Computed values

* C-type yttrium oxide, Au_{i} center: hybrid DFT (HSE06) (remark: further charges may be stable) ε(+/-) − E_v 3.73 eV, E_c − ε(+/-) 1.92 eV
* ordered Hf0.5Zr0.5O2 [P2_1, monoclinic], H_{O} center, site 2a at 0.43 0.14 0.37: DD-RSH-CAM (remark: further charges may be stable) ε(+/0) − E_v 5.62 eV, E_c − ε(+/0) 1.12 eV, ε(0/-) − E_v 5.67 eV, E_c − ε(0/-) 1.07 eV
* zinc orthostannate [Cmmm, orthorhombic], v_{Zn} center: hybrid DFT (HSE06) (remark: further charges may be stable) ε(2+/+) − E_v 0.21 eV, E_c − ε(2+/+) 2.27 eV, ε(+/-) − E_v 0.62 eV, E_c − ε(+/-) 1.87 eV, ε(-/2-) − E_v 0.88 eV, E_c − ε(-/2-) 1.61 eV
* gamma-tellurium dioxide [P2_12_12_1, orthorhombic], Fe_{Te} center: r²SCAN with HSE06 band edges ε(2+/+) − E_v 0.18 eV, E_c − ε(2+/+) 4.06 eV, ε(+/0) − E_v 0.89 eV, E_c − ε(+/0) 3.35 eV, ε(0/-) − E_v 1.16 eV, E_c − ε(0/-) 3.09 eV
* beta-gallium oxide, v_{Ga}-Sn_{Ga} associate: PBE0 (remark: Sn_Ga–v_Ga can rearrange into a lower defect) ε(0/2-) − E_v 2.15 eV
* 4H-silicon carbide, Fe_{i} center: r²SCAN with HSE06 band edges ε(-/2-) − E_v 2.76 eV, E_c − ε(-/2-) 0.39 eV
* Sr2MgBiSb [Cmc2_1, orthorhombic], O_{Sb} center: r²SCAN+rVV10 with HSE06 band edges ε(+/0) − E_v 0.69 eV, E_c − ε(+/0) 0.49 eV, ε(0/-) − E_v 1.11 eV, E_c − ε(0/-) 0.07 eV
* ordered CdSe0.2S0.8 [R3m, rhombohedral], S_{Cd} center, site 3a at 0 0 0.8: r²SCAN+rVV10 with HSE06 band edges (remark: further charges may be stable) ε(+/0) − E_v 0.38 eV, E_c − ε(+/0) 1.33 eV, ε(0/-) − E_v 1.33 eV, E_c − ε(0/-) 0.38 eV, ε(-/2-) − E_v 1.54 eV, E_c − ε(-/2-) 0.18 eV
* LaInGeS4 [P2_1, monoclinic], Zr_{La} center: hybrid DFT (HSE06) ε(+/-) − E_v 1.33 eV, E_c − ε(+/-) 0.85 eV
* α-quartz silica [P3_221, trigonal], N_{O}-Al_{Si} associate: PBE0 ε(+/0) − E_v 1.90 eV, ε(0/-) − E_v 3.50 eV, ε(-/2-) − E_v 6.01 eV
* AgAuO2 [P2_1/c, monoclinic], v_{Au} center: hybrid DFT (HSE06) (remark: further charges may be stable) ε(+/-) − E_v 0.80 eV, E_c − ε(+/-) 1.02 eV
* m-hafnium oxide, Ta_{Hf}-S_{O} associate: PBE0 (remark: a level of S_O–Ta_Hf may be missing) ε(3+/+) − E_v 2.12 eV, ε(+/0) − E_v 4.70 eV, ε(0/-) − E_v 5.29 eV
* zinc-blende cadmium telluride [F-43m, cubic], Cu_{Cd} center: r²SCAN+rVV10 with HSE06 band edges (remark: further charges may be stable) ε(0/-) − E_v 0.52 eV, E_c − ε(0/-) 1.05 eV; vs measured: CdTe (F-43m): defect level above the valence band 146 meV, or 0.146 eV (for Cu, acceptor), defect level above the valence band 147 meV, or 0.147 eV (for Cu, acceptor, substitutional, photoluminescence)
* HgCd2Te2Se [Cmc21], F on Te's site: r²SCAN+rVV10 with HSE06 band edges ε(+/-) − E_v 0.80 eV, E_c − ε(+/-) 0.21 eV
* Ga2TeS4 [I4/m, tetragonal], Cl_{S} center: DD-RSH-CAM ε(+/-) − E_v 1.66 eV, E_c − ε(+/-) 1.12 eV
* monoclinic zirconia, N_{O}-Cl_{O} associate: PBE0 (remark: Cl_O–N_O(+6) may not be converged; Cl_O–N_O(+5) may not be converged) ε(6+/5+) − E_v 1.20 eV
* CaZn3O4 [Cm, monoclinic], Zn_{i} center: r²SCAN with HSE06 band edges (remark: further charges may be stable) ε(2+/+) − E_v 2.85 eV, E_c − ε(2+/+) 0.17 eV, ε(+/0) − E_v 2.98 eV, E_c − ε(+/0) 0.04 eV
* β-gallium nitride, Si_{N} center: r²SCAN with HSE06 band edges ε(3+/+) − E_v 0.69 eV, E_c − ε(3+/+) 2.32 eV
* ordered MgTe0.25Se0.5S0.25 [P-4m2, tetragonal], v_{Te} center: hybrid DFT (HSE06) (remark: further charges may be stable) ε(2+/0) − E_v 1.28 eV, E_c − ε(2+/0) 1.58 eV, ε(0/-) − E_v 2.51 eV, E_c − ε(0/-) 0.35 eV
* cubic diamond (carbon), P_{C}-N_{C} associate: DFT (r2SCAN) ε(2+/+) − E_v 1.44 eV, ε(+/0) − E_v 2.56 eV
* La2O2Te [I4/mmm], F on Te's site: hybrid DFT (HSE06) ε(+/0) − E_v 2.40 eV, E_c − ε(+/0) 0.37 eV
* Bi6Ti3TeO18 [P1], Sn on Bi's site, site 1a at 0 0 0: hybrid DFT (HSE06) ε(+/-) − E_v 2.10 eV, E_c − ε(+/-) 1.64 eV
* AgCd2GaSe4 [I-42m], interstitial H: r²SCAN+rVV10 with HSE06 band edges (remark: further charges may be stable) ε(+/-) − E_v 1.35 eV, E_c − ε(+/-) 0.09 eV
* tetragonal erbium pyrogermanate, H_{i} center: DD-RSH-CAM (remark: 4f levels left out) ε(+/-) − E_v 5.77 eV, E_c − ε(+/-) 1.78 eV
* wurtzite aluminum nitride [P6_3mc, hexagonal], v_{Al}-Si_{Al} associate: DFT (r2SCAN) ε(2+/+) − E_v -0.33 eV, ε(+/0) − E_v 0.76 eV, ε(0/-) − E_v 1.56 eV, ε(-/2-) − E_v 1.93 eV
* CuC3NH4I [P-1], I vacancy: DD-RSH-CAM ε(+/0) − E_v 2.84 eV, E_c − ε(+/0) 0.52 eV, ε(0/-) − E_v 2.90 eV, E_c − ε(0/-) 0.46 eV
* La3AgSiS7 [P63], Si on S's site, site 6c at 0.09 0.26 0.52: hybrid DFT (HSE06) ε(-/2-) − E_v 2.38 eV, E_c − ε(-/2-) 0.42 eV
* CuInGeSe4 [I-4, tetragonal], Al_{Ge} center: r²SCAN+rVV10 with HSE06 band edges ε(0/-) − E_v 0.07 eV, E_c − ε(0/-) 1.67 eV
* monoclinic aluminum niobate, Nb_{Al} center: DD-RSH-CAM ε(-/2-) − E_v 5.55 eV, E_c − ε(-/2-) 0.68 eV
* calcium fluoride [Pnma, orthorhombic], Y_{Ca} center: r²SCAN with HSE06 band edges ε(+/0) − E_v 9.17 eV, E_c − ε(+/0) 0.85 eV, ε(0/-) − E_v 9.44 eV, E_c − ε(0/-) 0.58 eV, ε(-/2-) − E_v 9.83 eV, E_c − ε(-/2-) 0.19 eV
* MoSeS [P-3m1], interstitial H: DD-RSH-CAM ε(+/0) − E_v 1.03 eV, E_c − ε(+/0) 0.21 eV
* Ba2CaF6 [Immm], Y on Ba's site: r²SCAN with HSE06 band edges ε(+/0) − E_v 7.83 eV, E_c − ε(+/0) 0.83 eV, ε(0/-) − E_v 8.00 eV, E_c − ε(0/-) 0.66 eV, ε(-/2-) − E_v 8.26 eV, E_c − ε(-/2-) 0.40 eV